Simulation summary

DFT-r2SCAN run on zinc-blende GeSi [F-43m, no. 216], point defect Ta_Si, ordered approximant, charge state q = +1, Ta off-centering with interstitial–vacancy pair character finished: d(Ta–Ge) for the 3rd closest Ge neighboring Ta or its starting site = 2.65 Å, longitudinal spring constant between tantalum and its 3rd nearest germanium atom among the neighbors of its relaxed and initial positions = 5.6 eV/Å², distance r(Ta–Ge) to the 4th–6th closest Ge (counting the neighbours of Ta and those of its starting position) = 3.00 Å, stretching constant k(Ta–Ge) for the 4th–6th nearest Ge among atoms neighboring Ta or its starting site = 1.7 eV/Å², distance r(Ta–Ge) to the 7th nearest Ge (counting atoms neighbouring Ta or its site before relaxation) = 4.38 Å, k_stretch(Ta–Ge) for the 7th closest Ge to Ta among those adjacent to it or to its initial site = 0.3 eV/Å²